* the aqueous cleavage of the Si-C bond of Si(OSiH3)(OH)2-CH3 (a cluster model of a low-k organosilicate) by water, 3 further explicit waters, in pure water, associative path: DLPNO-CCSD(T)/CBS//B3LYP-D4 plus ωB97M-V/SMD solvation (remark: this method missed its lab check; a lower path may exist) Gibbs free energy barrier at 25 °C (largest rise from the reactants or any preceding minimum) 211.1 kJ/mol, base-10 logarithm of the per-bond Eyring rate (s⁻¹) in neat water at 25 °C -24.2